DFT results

Measurements on Mg0.5Zn0.5O (alloy) find a band gap of 4.5 eV (film, metastable solid solution). When ordered Mg₀.₅Zn₀.₅O (Cm) is calculated with HSE06@PBE, the calculated electronic band gap is 3.71 eV.

When HgZn3S2Te2 (P3m1) (-0.5% biaxial strain in the (0001) plane) is calculated with Stillinger-Weber (force field), the average volume per atom is 25.0 Å^3/atom.